First-principles data

[r²SCAN+U] V2P2O7 (C2/m): DOS effective mass m_d* of the conduction band = 0.60 m_0, N_c at room temperature = 1.2e+19 per cm³, CB1–CB2 separation within the CBM spin channel = 0.28 eV, hole mass = 26 m_0, DOS effective mass m*_DOS (holes) = 25 m_0, VB effective density of states at room temperature = 3.1e+21 per cm³
[r²SCAN+rVV10] Co(ClO4)2 (R-3): DOS effective mass m_d* of the conduction band = 12 m_0, N_c at room temperature = 9.9e+20 per cm³, CB1–CB2 separation within the CBM spin channel = 1.09 eV, energy of the opposite-spin conduction band minimum above the CBM = 2.90 eV, hole mass = 11 m_0, DOS effective mass m*_DOS (holes) = 13 m_0
[DFT-r2SCAN] CoGaAlS4 (P4_122): DOS effective mass m_d* of the conduction band = 19 m_0, N_c at room temperature = 2.1e+21 per cm³, CB1–CB2 separation within the CBM spin channel = 0.00 eV, hole mass = 6.4 m_0, DOS effective mass m*_DOS (holes) = 6.7 m_0, VB effective density of states at room temperature = 4.3e+20 per cm³
[r²SCAN+rVV10] Bi3ScSe6 (P2_1/m): DOS effective mass m_d* of the conduction band = 0.85 m_0, N_c at room temperature = 2e+19 per cm³, ΔE to next CB = 0.31 eV, hole mass = 0.95 m_0, DOS effective mass m*_DOS (holes) = 1.0 m_0, VB effective density of states at room temperature = 2.6e+19 per cm³
[r²SCAN+rVV10] Cs2ThI5Cl (I4mm): DOS effective mass m_d* of the conduction band = 1.9 m_0, N_c at room temperature = 6.8e+19 per cm³, ΔE to next CB = 0.05 eV, hole mass = 1.2 m_0, DOS effective mass m*_DOS (holes) = 3.2 m_0, VB effective density of states at room temperature = 1.5e+20 per cm³
[r²SCAN+rVV10] TlCuF2 (P2_1/m): DOS effective mass m_d* of the conduction band = 1.8 m_0, N_c at room temperature = 6.1e+19 per cm³, ΔE to next CB = 0.52 eV, hole mass = 5.0 m_0, DOS effective mass m*_DOS (holes) = 14 m_0, VB effective density of states at room temperature = 1.3e+21 per cm³
[r²SCAN+U+rVV10] TiI2Cl (Amm2): DOS effective mass m_d* of the conduction band = 11 m_0, N_c at room temperature = 9e+20 per cm³, CB1–CB2 separation within the CBM spin channel = 0.00 eV, hole mass = 3.5 m_0, DOS effective mass m*_DOS (holes) = 4.8 m_0, VB effective density of states at room temperature = 2.6e+20 per cm³
[r²SCAN+rVV10] Cu2MgSiTe4 (I-42m): DOS effective mass m_d* of the conduction band = 0.60 m_0, N_c at room temperature = 1.2e+19 per cm³, ΔE to next CB = 0.41 eV, hole mass = 0.53 m_0, DOS effective mass m*_DOS (holes) = 1.5 m_0, VB effective density of states at room temperature = 4.5e+19 per cm³
[DFT-r2SCAN] KPu(AsO4)2 (C2/m): DOS effective mass m_d* of the conduction band = 16 m_0, N_c at room temperature = 1.6e+21 per cm³, CB1–CB2 separation within the CBM spin channel = 0.10 eV, energy of the opposite-spin conduction band minimum above the CBM = 0.93 eV, hole mass = 3.4 m_0, DOS effective mass m*_DOS (holes) = 2.4 m_0
[r²SCAN+rVV10] C20H14F4I2N4O2 (P-1): DOS effective mass m_d* of the conduction band = 3.1 m_0, N_c at room temperature = 1.4e+20 per cm³, ΔE to next CB = 0.10 eV, hole mass = 4.0 m_0, DOS effective mass m*_DOS (holes) = 3.6 m_0, VB effective density of states at room temperature = 1.7e+20 per cm³
[DFT-r2SCAN] Li5BiO5 (C2/m): DOS effective mass m_d* of the conduction band = 0.59 m_0, N_c at room temperature = 1.1e+19 per cm³, ΔE to next CB = 3.14 eV, hole mass = 1.3 m_0, DOS effective mass m*_DOS (holes) = 2.4 m_0, VB effective density of states at room temperature = 9.5e+19 per cm³
[r²SCAN+rVV10] K2TlScBr6 (R3): DOS effective mass m_d* of the conduction band = 5.0 m_0, N_c at room temperature = 2.8e+20 per cm³, ΔE to next CB = 0.03 eV, hole mass = 2.3 m_0, DOS effective mass m*_DOS (holes) = 3.5 m_0, VB effective density of states at room temperature = 1.7e+20 per cm³
[r²SCAN+rVV10] Cs2SnAs2Se9 (P2_1): DOS effective mass m_d* of the conduction band = 0.48 m_0, N_c at room temperature = 8.4e+18 per cm³, ΔE to next CB = 0.46 eV, hole mass = 2.6 m_0, DOS effective mass m*_DOS (holes) = 3.3 m_0, VB effective density of states at room temperature = 1.5e+20 per cm³
[DFT-r2SCAN] ScUS3 (Cmcm): DOS effective mass m_d* of the conduction band = 6.8 m_0, N_c at room temperature = 4.4e+20 per cm³, CB1–CB2 separation within the CBM spin channel = 0.00 eV, hole mass = 1.3 m_0, DOS effective mass m*_DOS (holes) = 1.8 m_0, VB effective density of states at room temperature = 6e+19 per cm³
[r²SCAN+rVV10] CsYGeCl6 (P312): DOS effective mass m_d* of the conduction band = 2.9 m_0, N_c at room temperature = 1.2e+20 per cm³, ΔE to next CB = 0.20 eV, hole mass = 17 m_0, DOS effective mass m*_DOS (holes) = 15 m_0, VB effective density of states at room temperature = 1.5e+21 per cm³
[r²SCAN+rVV10] Na3AcBi2Se6 (C2/m): DOS effective mass m_d* of the conduction band = 1.2 m_0, N_c at room temperature = 3.5e+19 per cm³, ΔE to next CB = 0.46 eV, hole mass = 0.90 m_0, DOS effective mass m*_DOS (holes) = 2.9 m_0, VB effective density of states at room temperature = 1.3e+20 per cm³
[r²SCAN+rVV10] Fr2Rb3H5 (C2/m): DOS effective mass m_d* of the conduction band = 0.70 m_0, N_c at room temperature = 1.5e+19 per cm³, ΔE to next CB = 0.74 eV, hole mass = 1.2 m_0, DOS effective mass m*_DOS (holes) = 1.4 m_0, VB effective density of states at room temperature = 4.4e+19 per cm³
[r²SCAN+rVV10] CsRb2Cd2Cl7 (I4/mmm): DOS effective mass m_d* of the conduction band = 0.53 m_0, N_c at room temperature = 9.7e+18 per cm³, ΔE to next CB = 1.12 eV, hole mass = 1.9 m_0, DOS effective mass m*_DOS (holes) = 8.9 m_0, VB effective density of states at room temperature = 6.6e+20 per cm³
[DFT-r2SCAN] LaCrO4(OH) (P2_1/c): DOS effective mass m_d* of the conduction band = 3.7 m_0, N_c at room temperature = 1.8e+20 per cm³, ΔE to next CB = 0.00 eV, hole mass = 3.4 m_0, DOS effective mass m*_DOS (holes) = 6.4 m_0, VB effective density of states at room temperature = 4.1e+20 per cm³
[DFT-r2SCAN] Sr2InRhO6 (P2_1/c): DOS effective mass m_d* of the conduction band = 3.3 m_0, N_c at room temperature = 1.5e+20 per cm³, CB1–CB2 separation within the CBM spin channel = 0.01 eV, hole mass = 8.4 m_0, DOS effective mass m*_DOS (holes) = 9.4 m_0, VB effective density of states at room temperature = 7.2e+20 per cm³
[DFT-r2SCAN] KNbB2O6 (Pmn2_1): DOS effective mass m_d* of the conduction band = 1.7 m_0, N_c at room temperature = 5.7e+19 per cm³, ΔE to next CB = 0.16 eV, hole mass = 2.3 m_0, DOS effective mass m*_DOS (holes) = 5.8 m_0, VB effective density of states at room temperature = 3.5e+20 per cm³
[r²SCAN+rVV10] Cs2CaYbSb2 (P-4m2): DOS effective mass m_d* of the conduction band = 0.43 m_0, N_c at room temperature = 7e+18 per cm³, ΔE to next CB = 0.30 eV, E(VB) − E(VB−1) = 0.00 eV
[DFT-r2SCAN] ordered Sr0.5Ca0.5ClF (P4/nmm): DOS effective mass m_d* of the conduction band = 0.65 m_0, N_c at room temperature = 1.3e+19 per cm³, ΔE to next CB = 0.27 eV, hole mass = 3.8 m_0, DOS effective mass m*_DOS (holes) = 6.4 m_0, VB effective density of states at room temperature = 4e+20 per cm³
[DFT-r2SCAN] Ba2NbN3 (Cmce): DOS effective mass m_d* of the conduction band = 1.1 m_0, N_c at room temperature = 2.8e+19 per cm³, ΔE to next CB = 0.18 eV, hole mass = 1.6 m_0, DOS effective mass m*_DOS (holes) = 2.7 m_0, VB effective density of states at room temperature = 1.1e+20 per cm³